According to DFT (r2SCAN), Ru substituting for Ir (next to 2 Fe, 8 Ir and 2 Pt) in FeIr6Pt (space group P4/mmm) (1 in 24) (remark: doubtful) has a lattice constant a of 3.842 Å, a lattice constant c of 7.649 Å, a mean distance from the doped site to its 12 nearest neighbours of 2.703 Å and a change in volume per atom of -0.163 %.

According to DFT-PBEsol, a Hg atom occupying a Ga lattice site (Hg_Ga) (next to 3 Pd, 2 Pt and 6 Ti) in hexagonal Ti2PtPdGa2 intermetallic (space group No. 187) (x_Hg = 25%) has a density of states within about 0.4 eV of the Fermi level of 0.620 states/eV per atom.

According to hybrid DFT (HSE06), the (11-20) surface of RbGeVCl6 (space group P312) (9.8 Å film) has a theoretical band gap of 1.79 eV.

According to DFT (LDA), a Sb atom occupying a Te lattice site (Sb_Te) (site 1 of 4) in monoclinic CuGa5Te8 (copper gallium telluride) (space group No. 5) (1/24 substitution) has a theoretical gap between filled and empty levels of 0.000 eV.

At the HSEsol+SOC level, the (010) monoclinic Ag2GeTe3 surface (space group No. 9) (20.0 Å thick film) shows a theoretical band gap of 0.54 eV. Experiment gives bulk Ag2GeTe3 (phase not stated) a band gap of 0.25 eV (thermal gap, transport).

At the r2SCAN+D3(BJ)-ATM level, monoclinic Mg3SeTe2 (space group No. 9) shows a theoretical widest gap near the Fermi level of 2.957 eV and a theoretical gap between filled and empty levels of 2.957 eV.

At the DFT (r2SCAN) level, Cd substituting for In (site 3 of 6) in In3N2P (space group P3m1) (1 in 18) shows a density of states within about 0.4 eV of the Fermi level of 0.094 states/eV per atom.

At the DFT-PBEsol level, the (001) monoclinic SrTeO4 surface (space group No. 13) (10.6 Å thick film) shows an electron affinity of 4.27 eV.